Calculated properties

Compound & Case & Theory & Remark & Result \\
\hline
OSG (SiCOH) with two methyl groups per three Si atoms (modeled as Si$_{27}$C$_{18}$O$_{45}$H$_{54}$) & reaction Si-O + HCl → Si-Cl + H-O of one molecule with one Si-O bond, one bond chosen as representative, 1.62 Å long, coordination 3 O + 1 C at the attacked Si and 2 Si at the leaving O, angle at that O 150° & transition-state theory on r2SCAN+rVV10 & not checked against measurements; the glass is a bond-switching model; rough, as the saddle's unstable mode wasn't resolved; no tunnelling or back reaction & log10 of the prefactor in s⁻¹ (including the zero-point term, 25 °C) 10.6; log10 of the rate constant in s⁻¹ (once the molecule is beside the bond, 400 °C) -1.4; log10 of the rate per bond in s⁻¹ (in equilibrium with the gas at 1 bar, 400 °C) -5.6; log10 of the prefactor in s⁻¹ (including the zero-point term, 400 °C) 11.2; log10 of the rate constant in s⁻¹ (once the molecule is beside the bond, 900 °C) 4.2; log10 of the rate per bond in s⁻¹ (in equilibrium with the gas at 1 bar, 900 °C) -1.0 \\
hydrogenated amorphous silicon carbide (SiC:H) with 42% H (modelled as Si40C44H60) & reaction Si-CH3 + H2O → Si-OH + CH4 of one molecule with one Si-CH3 bond, at one 1.89 Å bond picked as typical, with the attacked Si bonded to 4 C, and the leaving C to 3 H and 1 Si at angles of 104°, 109° and 122° to the bond & transition-state theory on r2SCAN+rVV10 & not checked against measurements; the glass is a bond-switching model; no tunnelling or back reaction & log10 of the prefactor in s⁻¹ (including the zero-point term, 900 °C) 11.2 \\
amorphous SiOCN with 11% H (modelled as Si40O40N18C10H14) & reaction Si-N + NH3 → Si-NH2 + H-N of one molecule with one Si-N bond, at one 1.8 Å bond picked for a low transition state, with the attacked Si bonded to 1 O, 2 N and 1 C, and the leaving N to 3 Si at angles of 111° and 131° to the bond & transition-state theory on r2SCAN+rVV10 & not checked against measurements; the glass is a bond-switching model; other bonds change too; includes the molecule's move from another atom, where it may react more easily; rough, as the saddle's unstable mode wasn't resolved; no tunnelling or back reaction & log10 of the prefactor in s⁻¹ (including the zero-point term, 25 °C) 12.9; log10 of the rate constant in s⁻¹ (once the molecule is beside the bond, 400 °C) 7.2; log10 of the prefactor in s⁻¹ (including the zero-point term, 400 °C) 12.7; log10 of the rate constant in s⁻¹ (once the molecule is beside the bond, 900 °C) 9.5; log10 of the prefactor in s⁻¹ (including the zero-point term, 900 °C) 12.7 \\
OSG (SiCOH) with one methyl group per three Si atoms (modeled as Si$_{30}$C$_{10}$O$_{55}$H$_{30}$) & reaction Si-CH3 + H2O → Si-OH + CH4 of one molecule with one Si-CH3 bond, site selected for a low-lying product state, Si–C distance 1.83 Å, first shell of 3 O and 1 C for the attacked Si, 3 H and 1 Si for the leaving C, Si–C–neighbor angles 109°, 112°, 113° & transition-state theory on r2SCAN+rVV10 & not checked against measurements; the glass is a bond-switching model; no tunnelling or back reaction & log10 of the prefactor in s⁻¹ (including the zero-point term, 900 °C) 13.1 \\
amorphous hydrogenated silicon carbonitride (a-SiCN:H) containing 39 at.% hydrogen (Si$_{36}$N$_{22}$C$_{28}$H$_{54}$ model) & reaction Si-CH3 + H2O → Si-OH + CH4 of one molecule with one Si-CH3 bond, a single typical 1.86 Å bond between the attacked Si (bound to 2 N, 2 C) and the leaving C (bound to 3 H, 1 Si, angles to the bond 110°, 110°, 113°) & transition-state theory on r2SCAN+rVV10 & not checked against measurements; the glass is a bond-switching model; no tunnelling or back reaction & log10 of the prefactor in s⁻¹ (including the zero-point term, 25 °C) 13.0; log10 of the rate constant in s⁻¹ (once the molecule is beside the bond, 400 °C) -4.8; log10 of the rate per bond in s⁻¹ (in equilibrium with the gas at 1 bar, 400 °C) -7.9; log10 of the prefactor in s⁻¹ (including the zero-point term, 400 °C) 12.0; log10 of the rate constant in s⁻¹ (once the molecule is beside the bond, 900 °C) 2.1; log10 of the rate per bond in s⁻¹ (in equilibrium with the gas at 1 bar, 900 °C) -2.3 \\
bridged organosilica glass (SiCOH) with 25% CH$_2$ and 75% O bridges (simulated as Si$_{32}$C$_{16}$O$_{48}$H$_{32}$) & reaction Si-C + HCl → Si-Cl + H-C of one molecule with one Si-C bond, site selected for a low-lying product state, Si–C distance 1.9 Å, first shell of 1 O and 3 C for the attacked Si, 2 H and 2 Si for the leaving C, Si–C–neighbor angles 108°, 109°, 117° & transition-state theory on r2SCAN+rVV10 & not checked against measurements; the glass is a bond-switching model; no tunnelling or back reaction & log10 of the prefactor in s⁻¹ (including the zero-point term, 900 °C) 13.4 \\
fluorosilicate glass (SiOF) with 7% F (modelled as Si36F8O68) & reaction Si-F + HF → Si-F + HF of one molecule with one Si-F bond, at one 1.58 Å bond picked as typical, with the attacked Si bonded to F at 1.58, O at 1.60, O at 1.60 and O at 1.61 Å, and the leaving F to 1 Si & transition-state theory on r2SCAN+rVV10 & not checked against measurements; the glass is a bond-switching model; no tunnelling or back reaction & log10 of the prefactor in s⁻¹ (including the zero-point term, 900 °C) 12.5 \\
amorphous phosphosilicate with a 1:8 phosphorus-to-silicon atom ratio (represented by Si$_{32}$P$_4$O$_{74}$) & reaction P-O + HF → P-F + H-O of one molecule with one P-O bond, single representative site, bond length 1.57 Å, bond angle 132° at the leaving O, nearest neighbors 4 O for the attacked P and 1 P and 1 Si for the leaving O & transition-state theory on r2SCAN+rVV10 & not checked against measurements; the glass is a bond-switching model; other bonds change too; the highest of 2 saddles; the H passes by way of another atom; a higher saddle may lie on the way; no tunnelling or back reaction & log10 of the prefactor in s⁻¹ (including the zero-point term, 25 °C) 13.5; log10 of the rate constant in s⁻¹ (once the molecule is beside the bond, 400 °C) 3.5; log10 of the rate per bond in s⁻¹ (in equilibrium with the gas at 1 bar, 400 °C) -1.6; log10 of the prefactor in s⁻¹ (including the zero-point term, 400 °C) 13.0; log10 of the rate constant in s⁻¹ (once the molecule is beside the bond, 900 °C) 7.4; log10 of the rate per bond in s⁻¹ (in equilibrium with the gas at 1 bar, 900 °C) 1.3 \\
Si$_2$N$_2$O (amorphous) & reaction Si-O + HF → Si-F + H-O of one molecule with one Si-O bond, one bond chosen as representative, 1.61 Å long, coordination 3 O + 1 N at the attacked Si and 2 Si at the leaving O, angle at that O 122° & transition-state theory on r2SCAN+rVV10 & not checked against measurements; a learned potential made the glass; other bonds change too; the highest of 2 saddles; the attacked bond doesn't fully break; no tunnelling or back reaction & log10 of the prefactor in s⁻¹ (including the zero-point term, 900 °C) 12.7 \\
organosilicate glass (SiCOH) with CH3/Si = 1 (Si$_{22}$C$_{22}$O$_{33}$H$_{66}$ model) & reaction Si-CH3 + HF → Si-F + CH4 of one molecule with one Si-CH3 bond, a single typical 1.84 Å bond between the attacked Si (bound to 3 O, 1 C) and the leaving C (bound to 3 H, 1 Si, angles to the bond 110°, 111°, 113°) & transition-state theory on r2SCAN+rVV10 & not checked against measurements; the glass is a bond-switching model; no tunnelling or back reaction & log10 of the prefactor in s⁻¹ (including the zero-point term, 900 °C) 12.3 \\
silicon-rich hydrogenated amorphous silicon nitride (SiN:H) with 13% H (modelled as Si52N56H16) & reaction Si-N + NH3 → Si-NH2 + H-N of one molecule with one Si-N bond, at one 1.78 Å bond picked as typical, with the attacked Si bonded to 3 N and 1 Si, and the leaving N to 3 Si at angles of 116° and 122° to the bond & transition-state theory on r2SCAN+rVV10 & not checked against measurements; the glass is a bond-switching model; the attacked bond doesn't fully break; no tunnelling or back reaction & log10 of the prefactor in s⁻¹ (including the zero-point term, 25 °C) 12.9; log10 of the rate constant in s⁻¹ (once the molecule is beside the bond, 400 °C) -7.1; log10 of the rate per bond in s⁻¹ (in equilibrium with the gas at 1 bar, 400 °C) -9.9; log10 of the prefactor in s⁻¹ (including the zero-point term, 400 °C) 12.0; log10 of the rate constant in s⁻¹ (once the molecule is beside the bond, 900 °C) 0.7; log10 of the rate per bond in s⁻¹ (in equilibrium with the gas at 1 bar, 900 °C) -3.5 \\